Crystal, Symmetry, Functional, Minimum vertical band gap from one-shot GW with spin-orbit coupling [eV], Computed energy difference between the lowest direct and fundamental quasiparticle gaps (G₀W₀ including spin–orbit coupling) [eV]
rutile tin(IV) oxide, P4₂/mnm, G0W0@r2SCAN (with r2SCAN's spin-orbit coupling added), 3.41, 0.00